Q: What does r2SCAN give for the (001) surface of CrV2O7 (space group I-4m2)?
A: The work function φ is 7.35 eV.